Simulation summary

Crystal; Symmetry; Functional; Shear sound speed (polycrystalline) [km s⁻¹]; Debye temperature from elastic constants [K]
Co₂Ir₂Sb₄TeSe₃; P1; PET-OMat-S (machine-learned potential); 2.654; 323.4
SiGe; Pnnm; PBEsol; 3.781; 449.7
Fe₂AsPTe₂; P1̄; PBEsol; 3.700; 474.8
TaMo₃Au₂; Amm2; PBEsol; 1.825; 243.5
Ba4SnGe3O12; P1; MACE-MPA-0 (machine-learned potential); 2.089; 264.4
SrCa₂SSe₂; Immm; vdW-DF3-opt1; 3.032; 338.5
Cu2AlGaI8; C2; PET-MAD-S 1.6 (machine-learned potential); 1.293; 127.7
CsRbNa2ZrTiO6; Amm2; MACE-MPA-0 (machine-learned potential); 2.175; 280.1